{"compound": "tetragonal In2ScYN4", "space_group": "P4mm", "system": "(001) in-plane biaxial strain of +2%, no out-of-plane cell relaxation", "method": "HISS", "computed minimum direct band gap [eV]": 2.363, "E(ε) − E(0) [meV/atom]": 12.87, "avg. in-plane stress (+ = tension) [GPa]": 7.732}
{"compound": "tetragonal Al5NiHf", "space_group": "P4/mmm", "method": "MS2", "V/N [Å3/atom]": 16}
{"compound": "In3Al2P2As3", "space_group": "Imm2", "system": "+4.5% shear strain between [100] and [001]", "method": "r²SCAN", "frequency of the lowest Γ-point optical mode (negative values denote imaginary frequencies) [1/cm]": 48.17}
{"compound": "tetragonal AgPtSc", "space_group": "I4mm", "method": "r²SCAN", "density of states within about 0.2 eV of the Fermi energy [states/eV per atom]": 0.483, "average Fermi velocity [10⁵ m/s]": 4.828, "ħω_p (directional average) [eV]": 4.471, "Drude ħω_p (ab-plane component) [eV]": 4.211, "c-axis Drude plasma frequency [eV]": 4.949, "direction-averaged ρλ [10⁻¹⁶ Ω m²]": 13.55}
{"compound": "orthorhombic GaFe3", "space_group": "Immm", "method": "PBEsol+SOC", "magnetic moment [Bohr magnetons per atom]": 1.7}
{"compound": "tetragonal NiAuYGe2", "space_group": "I-4m2", "method": "PET-OMat-S (machine-learned potential)", "remark": "without LO-TO splitting", "top zone-centre optical mode [1/cm]": 262}
{"compound": "rhombohedral ordered Mg0.75Zn0.25S", "space_group": "R-3m", "system": "at the lattice parameters of Mg3ZnSe4", "method": "WC", "computed minimum direct band gap [eV]": 1.815}
{"compound": "hexagonal C6N6O3", "space_group": "P63/m", "method": "rVV10", "compression modulus [GPa]": 14}
{"compound": "tetragonal ordered Hf0.5Zr0.5ZnCuAl", "space_group": "P-4m2", "method": "r²SCAN", "density [g/cc]": 7.825, "average distance from each atom to its closest neighbor [angstrom]": 2.702, "unit-cell parameter a [angstrom]": 4.428, "lattice parameter c [angstrom]": 6.293, "average Zn-site bond length (8 nearest neighbors) [angstrom]": 2.716}
{"compound": "Rb4ClBr3", "space_group": "Pm-3m", "system": "-2.4% uniaxial strain along [110]", "method": "PBEsol", "V/N [Å3/atom]": 39}
{"compound": "orthorhombic GaY", "space_group": "Cmcm", "method": "r2SCAN+rVV10", "remark": "doubtful", "average Fermi velocity [10⁵ m/s]": 2.886}
{"compound": "orthorhombic MgNaKSiS4", "space_group": "I222", "method": "r²SCAN", "V/N [Å3/atom]": 22}
{"compound": "monoclinic ordered Al0.5Ga0.5VO4", "space_group": "C2/m", "method": "r²SCAN", "average distance between Ga and its 6 nearest neighbours [angstrom]": 1.988, "average distance between Al and its 6 nearest neighbours [angstrom]": 1.913}
{"compound": "monoclinic AlYI4", "space_group": "C2/m", "system": "at the lattice parameters of YGaI4", "method": "LDA", "frequency of the lowest Γ-point optical mode (negative values denote imaginary frequencies) [1/cm]": 35.67}
{"compound": "tetragonal BeCN2", "space_group": "I-42d", "system": "at a pressure of 3 GPa", "method": "GW (G₀W₀@PBEsol)", "computed band-gap energy [eV]": 6.6}
{"compound": "tetragonal AgHI2", "space_group": "I4/mcm", "system": "at the lattice parameters of KHI2", "method": "PBEsol", "remark": "doubtful", "mean high-frequency relative permittivity": 6.038, "zero-frequency electronic refractive index (directional average)": 2.457}
{"compound": "monoclinic CuCoTa10", "space_group": "C2/m", "method": "MS-PBEl", "density of states within about 0.4 eV of the Fermi energy [states/eV per atom]": 0.722, "spin polarization ratio near the Fermi energy [%]": 1.27, "largest on-site spin moment [μ_B]": 1.381}
{"compound": "VSiSb", "space_group": "P4/nmm", "method": "PBEsol", "compression modulus [GPa]": 142}
{"compound": "rhombohedral ordered Sn0.25Ge0.75", "space_group": "R3m", "system": "(0001) in-plane biaxial strain of -0.5%", "method": "GFN1-xTB (tight binding)", "V/N [Å3/atom]": 26}
{"compound": "trigonal Al2InN3", "space_group": "P3m1", "system": "under uniaxial strain of -1% in the [0001] direction", "method": "r²SCAN", "remark": "without LO-TO splitting", "top zone-centre optical mode [1/cm]": 815}
{"compound": "rhombohedral WCs3O3F3", "space_group": "R3", "method": "HSE06", "V/N [Å3/atom]": 22}
{"compound": "trigonal Ba2SCl2", "space_group": "P-3m1", "method": "LDA", "VRH shear modulus G [GPa]": 16.55, "isotropic Young's modulus in the Voigt–Reuss–Hill (VRH) scheme [GPa]": 43.84, "elastic stiffness constant C11 [GPa]": 64.19, "elastic stiffness constant C12 [GPa]": 36.15, "elastic stiffness constant C13 [GPa]": 33.30}
{"compound": "cubic ordered ScAl0.5In0.5", "space_group": "Fm-3m", "method": "PET-OMat-S (machine-learned potential)", "V/N [Å3/atom]": 21}
{"compound": "beta-gallium(III) nitride", "method": "PBEsol+D3(BJ)", "static dielectric constant": 10, "measured": "static permittivity 9.4 (zincblende, 300 K)"}